Simulation summary

r2SCAN+U predicts that Ni2NbO5 in I4mm has a magnetization M of 0.00 μB per atom. r²SCAN predicts that monoclinic Al3 C2 Zr5 in C2/c (treated as non-magnetic) has an E_form of -0.68 eV atom⁻¹. r2SCAN+U predicts that tetragonal Cu1 F2 Fe1 K1 O2 in P4/nmm has a B0 of 73 GPa. r²SCAN predicts that trigonal Ba1 K5 Nb6 O18 in P-3m1 has a magnetization M of 0.00 μB per atom. r²SCAN gives monoclinic Ir1 Sn1 Zr2 in P2_1/c a computed band gap Eg of 0.00 eV. r²SCAN gives monoclinic Ba1 Fe1 Te3 in P2_1/c a volume per atom of 33.2 Å3/atom. r²SCAN gives SrCrTiO6 in P-1 an E_form of -2.76 eV atom⁻¹. r²SCAN predicts that orthorhombic In1 N5 Ti1 Zr2 in Cmc2_1 has an E_form of -1.29 eV atom⁻¹. r2SCAN+U gives rhombohedral In1 Mo1 O3 in R-3 a max. atomic moment of 1.78 μ_B, a magnetization of 0.00 T and a ferromagnetic stabilization energy relative to the lowest competing magnetic order of -99 meV per magnetic atom. GGA-PBEsol gives cubic Al4 Fe3 Zn1 in Im-3m a magnetization M of 0.00 μB per atom. r2SCAN+U gives Cu2GaRh3O7 in P21/m (no spin) a volume per atom of 11.7 Å3/atom. r²SCAN predicts that orthorhombic Bi1 F6 K1 Tl1 in Pmmm has a G of 24 GPa and an elastic modulus (E) of 65 GPa.